First-principles data

formula & case & functional & remark & result \\
\hline
2L WS2 (3R, AbA/BcB) & out-of-plane pressure of 0.5 GPa, stacking labeled bottom to top, anions in uppercase & DFT-LDA & not checked against measurements & VBM energy with the top-side vacuum level set to zero -5.486 eV; vacuum-aligned CBM (top-side vacuum reference) -4.199 eV \\
3-layer stack of BN in Ab Ba Ab stacking & stacking order: bottom → top, anions: uppercase & rev-vdW-DF2 with spin-orbit coupling & not checked against measurements & VBM energy at 0.93 of the way from Γ to K, with the vacuum level above the slab set to zero -6.025 eV; layer 1 contribution to the VBM (layers counted from the bottom) 28 %; layer 2 contribution to the VBM (layers counted from the bottom) 44 %; layer 3 contribution to the VBM (layers counted from the bottom) 28 %; M-point conduction-band minimum (CBM) measured from the upper-surface vacuum level -1.718 eV; fraction of the CBM state localized on layer 1 from the bottom 23 % \\
antiparallel bilayer of MoS2 in AbA BaB stacking & stacking order: bottom → top, anions: uppercase & rev-vdW-DF2 & not checked against measurements & VBM energy with the top-side vacuum level set to zero -5.736 eV; vacuum-aligned CBM (top-side vacuum reference) -4.469 eV \\
a 4-layer stack of WSe2 in AbA CaC AcA CaC stacking & sites lettered from the bottom, anions in capitals & optB86b-vdW & not checked against measurements & VBM energy with the top-side vacuum level set to zero -5.065 eV; vacuum-aligned CBM (top-side vacuum reference) -3.967 eV \\
bilayer α-In2Se3 with AbBcA BaCcB stacking (tetrahedral sides facing away from each other) & out-of-plane pressure of 8 GPa, stacking labeled bottom to top, anions in uppercase & HSE06 on r2SCAN+rVV10 geometries & not checked against measurements; a layer's own planes slip at some shifts, so it may keep its form only by symmetry; the stacking is a saddle in r2SCAN+rVV10 once the layers' own planes may shear & VBM energy at 0.42 of the way from Γ to K, with the vacuum level above the slab set to zero -4.887 eV; layer 1 contribution to the VBM (layers counted from the bottom) 50 %; layer 2 contribution to the VBM (layers counted from the bottom) 50 %; Γ-point CB edge position vs. top vacuum level -4.063 eV; fraction of the CBM state localized on layer 1 from the bottom 48 %; fraction of the CBM state localized on layer 2 from the bottom 52 % \\